PW6B95-D3(BJ)//ωB97X-D3(BJ) predicts that the gas-phase reaction RhCl2I + HI → RhClI2 + HCl (remark: the same calculation in ωB97M-V missed its lab check on transition metals' reaction enthalpies; a ground state's spin is unsure) has a ΔH_rxn at 298 K of -43.1 kJ mol⁻¹.
r2SCAN-D4//ωB97X-D3(BJ) predicts that the gas-phase ligand exchange Sc(N(CH3)2)3 + AlCl3 → Sc(N(CH3)2)2Cl + Al(N(CH3)2)Cl2 (remark: not checked against measurements) has a ΔH_rxn at 298 K of -77.7 kJ mol⁻¹.
r2SCAN-D4//ωB97X-D3(BJ) gives the gas-phase ligand exchange via proton transfer ReCl5 + (CH3)3CNH2 → Re((CH3)3CNH)Cl4 + HCl (remark: the same calculation in ωB97M-V missed its lab check on transition metals' reaction enthalpies; strong spin-orbit coupling is left out) a ΔH_rxn at 298 K of -53.5 kJ mol⁻¹.
PW6B95-D3(BJ)//ωB97X-D3(BJ) gives the gas-phase reaction In(NH2)F2 + NH3 → In(NH2)2F + HF a ΔH_rxn at 298 K of 43.6 kJ mol⁻¹.